{"compound": "FePtPdNi", "space_group": "I-4m2, No. 119", "system": "Pt_Pd⁰ defect, 32-atom cell, from the pure elements", "method": "r2SCAN+rVV10", "remark": "doubtful: it includes the strain energy of another functional's geometry", "formation energy [eV]": -0.37}
{"compound": "NiCo₂Te₄", "space_group": "I4₁/amd, No. 141", "system": "Niᵢ⁰ defect, 28-atom cell, from the pure elements", "method": "r2SCAN", "formation energy [eV]": 0.44}
{"compound": "ordered CdS₀.₈₇₅Se₀.₁₂₅", "space_group": "R3m, No. 160", "system": "Cdᵢ⁰ defect, 48-atom cell, from the pure elements", "method": "PBEsol", "formation energy [eV]": 2.26}
{"compound": "CrMoCN", "space_group": "P-3m1", "system": "neutral N interstitial, 32-atom cell, from the pure elements", "method": "PET-OMAD-S (machine-learned potential)", "formation energy [eV]": 3.25}
{"compound": "Pd₆Ga₈Al", "space_group": "R-3, No. 148", "system": "V_Pd⁰ defect, 30-atom cell, from the pure elements", "method": "PET-MAD-S 1.6 (machine-learned potential)", "formation energy [eV]": 1.85}
{"compound": "MgSn₃O₄", "system": "V_Mg⁰ defect in a sheet, 32-atom cell, from the pure elements", "method": "MACE-MPA-0 (machine-learned potential)", "formation energy [eV]": 3.89}
{"compound": "MgWPd6", "space_group": "P4/mmm", "system": "neutral Mg vacancy, 32-atom cell, from the pure elements", "method": "r2SCAN", "formation energy [eV]": 2.83}
{"compound": "Mg₃Y₃AuCu₂", "space_group": "P31m, No. 157", "system": "V_Cu⁰ defect, 27-atom cell, from the pure elements", "method": "MACE-MPA-0 (machine-learned potential)", "formation energy [eV]": 1.09}